| compound | space group | system | method | remark | result |
|---|---|---|---|---|---|
| wurtzite GaN | - | O in an interstitial position, charge -2, C3v symmetry | RPBE at r²SCAN's lattice | - | mean distance from O to 3 Ga neighbours (for the defect's O) 1.923 Å |
| amorphous indium gallium zinc oxide with an atomic ratio of In:Ga:Zn = 1:3:6 | - | O atom (bonded to 4 Zn; 2.89 Å from the defect) at an O vacancy holding one H (charge +1; as H on metal; the missing O was bonded to 1 In, 1 Ga and 2 Zn; nearest metals Zn at 1.9 Å, Zn at 2.0 Å, Ga at 2.4 Å, In at 2.4 Å and Zn at 2.9 Å) | LAK on r²SCAN geometries | such values missed their lab check; a learned potential made the glass | quadrupole coupling C_Q of ¹⁷O 1.81 MHz |
| C | Fd-3m | Mg on C's site next to O on C's site, charge -1, spin 1/2, about Cs symmetry, nucleus: C with 4 C at 1.53 to 1.55 Å, 2.34 Å from the atom with the most spin | DD-PBE0 on HSE06 geometries | - | isotropic ¹³C hyperfine coupling a 26.1 MHz; axial ¹³C hyperfine coupling b (A∥ = a + 2b) 3.04 MHz; net spin on the atom (in its Voronoi cell) 0.025 electrons |
| amorphous In-Zn mixed oxide with a molar In-to-Zn ratio of 1:3 | - | Zn atom (neighbours O at 1.92, 1.97 and 2.27 Å; H at 1.59 Å; nearest metal Zn at 2.56 Å; 1.59 Å from the defect) at interstitial H (charge -1; as H on metal; nearest metals Zn at 1.6 Å, Zn at 1.7 Å, In at 3.0 Å, Zn at 3.0 Å and In at 3.1 Å) | r²SCAN | not checked against measurements; a learned potential made the glass; the structure isn't a minimum in HSE06; usually not the lowest form at this charge; without the cell's charged background, about 0.2 eV higher per unit of positive charge; with the core hole its sign may differ | initial-state Zn 1s binding-energy shift (relative to its element's mean in the defect-free film) 0.66 eV; initial-state Zn 1s binding-energy shift (relative to the same atom without the defect) 0.12 eV |
| clean TiN(100) | - | Cl atom (bonded to W) of intact adsorbed WCl5, coverage 0.86 per nm² | r²SCAN ΔSCF on r²SCAN+rVV10 geometries | not checked against measurements; a charge-transfer final state, so the main line may lie higher; may include a change of magnetic state | core-level Cl 2p3/2 binding-energy shift (relative to Cl bonded to H in gaseous HCl, after adding the adsorbate-free surface's work function) -7.01 eV; final-state (screening) part of the Cl 2p3/2 shift (relative to Cl bonded to H in gaseous HCl, after adding the adsorbate-free surface's work function) -3.65 eV |
| alpha-Al2O3 | R-3c | N incorporated on the O sublattice next to Ca incorporated on the Al sublattice, charge -1, spin 1/2, about C1 symmetry, nucleus: Al with 5 O at 1.87 to 1.99 Å and 1 N at 1.90 Å, 1.9 Å from the atom with the most spin | HSE | - | quadrupole coupling eQVzz/h of ²⁷Al -5.03 MHz; field-gradient asymmetry η 0.78; net spin on the atom (in its Voronoi cell) 0.002 electrons; net s spin on the atom (in its PAW sphere) -0.003 electrons; net p spin on the atom (in its PAW sphere) -0.004 electrons; net d spin on the atom (in its PAW sphere) 0.002 electrons |
| clean p(2×2)-reconstructed Si(100) surface with asymmetric dimers | - | band of the bend of CH bonded to two C and Hf (the 2nd highest in wavenumber of 6 such; one mode per cell) at the reacting site after the step HfCp(NMe2)3 → Hf(C5H5)(NMe2)2* + NMe2*, 1.2 nm² cell | GGA-PBEsol | not checked against measurements; the product may have lower forms; rough, from few k-points | infrared intensity (per cell, summed over both in-plane directions) 1.8 km/mol |
| zinc-blende ZnSe | F-43m | As on Se's site, net spin 0 μB at charge +1 and 1 μB at charge 0 | HISS | this method missed its lab check | transition level above valence band (+1/0) 0.40 eV; transition level below conduction band (+1/0) 2.46 eV |
| Ga dangling bond (backed by two As and one O) with Si in place of the Ga near the interface of Al2O3 on cation-terminated In0.5Ga0.5As(001) | - | 0.3 Å into the In0.5Ga0.5As from interface 2, the lower cation-terminated (001) face of In0.5Ga0.5As against Al2O3 | HSE | one site in one model; a hybrid's energy for a metal is a doubtful reference; not checked against measurements | passivation reaction energy (negative if exothermic) exchanging atoms with Si and α-Ga (Fermi level at mid-gap of In0.5Ga0.5As) 0.14 eV |
| CuAl2 | I4/mcm | Cl-O pair (Cl off-centre on a vacant Al site and interstitial O), θ phase structure, 96-site supercell, 2.80 Å apart, sharing 1 host neighbour, Cl beside 3 Al, O beside 3 Al | r²SCAN | not checked against measurements; the lone Cl has another site of nearly the same energy; may include binding to the vacancy beside Cl; may not be converged with the k-mesh | binding energy (positive if they attract) -0.039 eV |
| BaF2 | Fm-3m | fluorite-type structure, in shear on (111) along [11-2], other stresses relaxed | RPBE | - | true shear stress (at 1.4% shear strain) 0.32 GPa; true shear stress (at 3.5% shear strain) 0.79 GPa; true shear stress (at 7% shear strain) 1.55 GPa; true shear stress (at 10.5% shear strain) 2.30 GPa; true shear stress (at 14% shear strain) 3.00 GPa; true shear stress (at 17.5% shear strain) 3.67 GPa |
| Pca2₁ HfO2 with 12.5% Ti on the cation sites | - | (111) film at 0% biaxial strain, one quasi-random Hf28Ti4O64 cell, uniform polarization reversal through the tetragonal structure | GGA-PBEsol | the same calculation in r2SCAN+rVV10 missed its lab check; the tetragonal structure is distorted; real films switch at far lower fields | intrinsic coercive field from the path's steepest slope (forward) 11.0 MV/cm; intrinsic coercive field from the path's steepest slope (backward) 15.0 MV/cm |
| Nb2N | P-31m | vacancy-mediated Pd diffusion, on Nb's site, paired with a vacancy of Nb | r²SCAN | - | Bader charge of Pd (at the transition state) -0.41 e; magnetic moment of Pd (at the transition state) 0 μB; relaxation volume (at the transition state) -2.9 Å³; shortest Pd-N distance (at the transition state) 2.13 Å; shortest Pd-Nb distance (at the transition state) 2.74 Å |
| amorphous Si2N2O surface bearing 1.7 NH2 groups, 3.4 OH groups and 3.4 NH groups per square nanometer | - | etch step (*NH)2(*O)SiF + HF(g) + HF(g) → (*NH)(*O)SiF2 + *NH2 + HF(g) (HF breaking the Si-N back bond, with a second HF as the proton's relay), at the Si that starts bonded to F at 1.59, O at 1.64, N at 1.69 and N at 1.71 Å, whose 1.71 Å bond breaks, 1.18 nm² cell | rev-vdW-DF2//r²SCAN+rVV10 | r2SCAN+rVV10 missed its lab check on barriers; a higher saddle may lie on the way; its edge-sharing tetrahedra may be unusually reactive; one patch of a glass that a learned potential made; one site of one small amorphous model; the saddle covers only a later part of the step; the saddle covers only part of the step; the surface is metastable, as it has a lower form | transition-state energy (relative to the separated reactants) -0.83 eV; reverse barrier (from the adsorbed products) 0.65 eV |
| the reaction CF3CO* → CF2CO* + F* on Rh(100) | - | - | harmonic transition-state theory on rev-vdW-DF2 | this method missed its lab check on barriers | log10 of the forward rate constant in s⁻¹ (200 °C) 1.3; log10 of the forward rate constant in s⁻¹ (300 °C) 3.3; log10 of the forward rate constant in s⁻¹ (400 °C) 4.8; log10 of the backward rate constant in s⁻¹ (300 °C, per site at unit coverages) 2.8 |
| B in place of one Ti atom 0.8 Å below the Si/Ti-terminated TiSi(210) surface | - | axes b < c < a, B relaxes off the site | rev-vdW-DF2 | - | height of B above the clean surface's top atoms -1.48 Å; displacement of B from the lattice site 1.44 Å; distance from B to the nearest Si 2.11 Å; distance from B to the nearest Ti 2.19 Å; Bader charge of B -1.31 e; largest displacement of a host atom 0.32 Å |